According to optB88-vdW//rev-vdW-DF2, MoO2Cl2 adsorbed on Mo(111) (remark: the same calculation in rev-vdW-DF2 missed its lab check on binding energies; some starts fell apart, so it may be short-lived) has a ΔG_ads (harmonic approximation, 200 °C, 10 Pa) of -4.59 eV, a ΔG_ads (harmonic approximation, 300 °C, 10 Pa) of -4.30 eV and a ΔG_ads (harmonic approximation, 400 °C, 10 Pa) of -4.01 eV. According to r²SCAN+rVV10//rev-vdW-DF2, N₂ adsorbed on the Si-terminated (112) surface of tetragonal MoSi₂ (remark: the same calculation in rev-vdW-DF2 missed its lab check on binding energies) has a ΔG_ads (harmonic approximation, 200 °C, 10 Pa) of 0.74 eV, a ΔG_ads (harmonic approximation, 300 °C, 10 Pa) of 0.91 eV and a ΔG_ads (harmonic approximation, 400 °C, 10 Pa) of 1.08 eV. At the r²SCAN+rVV10//rev-vdW-DF2 level, SiCl₂ on Ru(0001) (remark: the same calculation in rev-vdW-DF2 missed its lab check on binding energies) shows a ΔG_ads (harmonic approximation, 200 °C, 10 Pa) of -2.60 eV, a ΔG_ads (harmonic approximation, 300 °C, 10 Pa) of -2.34 eV and a ΔG_ads (harmonic approximation, 400 °C, 10 Pa) of -2.09 eV. At the optB88-vdW//rev-vdW-DF2 level, adsorbed Ni(CO)₄ on Ni/Si-terminated NiSi(111) (remark: the same calculation in rev-vdW-DF2 missed its lab check on binding energies; some starts fell apart, so it may be short-lived) shows a ΔG_ads (harmonic approximation, 200 °C, 10 Pa) of 0.33 eV, a ΔG_ads (harmonic approximation, 300 °C, 10 Pa) of 0.62 eV and a ΔG_ads (harmonic approximation, 400 °C, 10 Pa) of 0.91 eV.